trigonal HfSc2C2 (#164), (0001) slab / r²SCAN+D4 / vacuum work function 3.80 eV
orthorhombic Cu2Ni2MnGd (#44), (103) slab / r²SCAN / γ_surf 1.64 J/m2
tetragonal Be2Si8C9 (#115) / r²SCAN / magnetic moment per atom 0.00 μ_B/atom
Li2CdGa2O5 (C222) / HSE06 / magnetic moment per atom 0.00 μ_B/atom
trigonal AlSi7P2 (#164) / rev-vdW-DF2 / theoretical density 2.32 g/cm3 / energy relative to the most stable decomposition products 63 meV atom⁻¹ / total DOS at the Fermi energy 0.04 per eV per atom
tetragonal Al8Cu3Mg2Ge2 (#139) / r²SCAN / V/N 16.8 A^3/atom
cubic silicon nitride (Si3N4) (#215) / r²SCAN / magnetic moment per atom 0.00 μ_B/atom
orthorhombic HfCuTlS3 (#62), (001) slab / r²SCAN / IP 4.66 eV
orthorhombic Ti3MgN4 (#65) / r²SCAN / V/N 9.5 A^3/atom
delafossite copper scandium oxide (#166), temperature: 300 / r²SCAN / c-axis phonon thermal conductivity κph at T = 300 K (Boltzmann transport equation, r²SCAN meta-GGA) 28.96 W/(m K) / phonon thermal conductivity divided by linear expansion coefficient at 300 K from r2SCAN 6.17 MW/m
cubic PbHfO3 (Pm-3m) / r²SCANh (remark: without LO-TO splitting) / highest phonon wavenumber at q = 0 (without LO–TO splitting) 577 cm⁻¹
hexagonal NbTiScB6 (#187) / r²SCAN / electron-phonon resistivity at 300 K 8.0 μΩ·cm
orthorhombic GaNiCo2Ge2 (#65) / PBEsol / ΔHf -0.35 eV per atom
orthorhombic Al8NiGe (#47) / a learned potential, harmonic, on a structure that the potential relaxed and DFT didn't / MLIP-predicted lowest ω_opt(Γ) (< 0 if imaginary) 7 cm⁻¹ / MLIP highest zone-center phonon frequency without the non-analytical correction 310 cm⁻¹ / lowest phonon frequency at cell-doubling wavevectors from a machine-learning potential (negative if imaginary) 7 cm⁻¹ / largest imaginary phonon frequency from a machine-learning potential (given as negative, 0 if none) 0 cm⁻¹ / highest phonon frequency from a machine-learned interatomic potential 354 cm⁻¹ / mean phonon frequency ⟨ω⟩ (MLIP) 203 cm⁻¹
NaAgIn2O4 (P63/mmc) / r²SCAN / low-frequency dielectric constant 9.2
Cu3Be2B3S8 (P-4) / HSE06 / ΔHf -0.62 eV per atom
orthorhombic Hf2MgN3 (#71) / r²SCAN / transparency bandwidth above the lowest plasmon energy 0.40 eV / bandwidth of hyperbolic dispersion 0.79 eV / CIE 1976 a,b chroma 34 / CIELAB L* 62 / color coordinate a* 10 / colour coordinate b* 33
Mg5TaN4 (P2/c) / PBEsol / K0 105 GPa
hexagonal NiRaO3 (#194) / r²SCAN / ΔHf -1.72 eV per atom
monoclinic yttrium carbodiimide (Y2(CN2)3) (#12) / HSE06 / ΔHf -0.82 eV per atom
cubic Mg3La (#225), (311) slab / r²SCAN / vacuum work function 3.19 eV
In4GeS4 (Pa-3) / r²SCANh / computed direct band gap 2.16 eV / computed band gap including spin-orbit coupling 2.12 eV / theoretical density 4.74 g/cm3 / energy relative to the most stable decomposition products -17 meV atom⁻¹
monoclinic Ni4WTa3B4 (#6) / r²SCAN / theoretical density 13.03 g/cm3 / energy relative to the most stable decomposition products 5 meV atom⁻¹ / cohesive energy 6.87 eV per atom / total DOS at the Fermi energy 0.45 per eV per atom
monoclinic BaGeSe2 (#9), (010) slab / r²SCAN+rVV10 / γ_surf 0.18 J/m2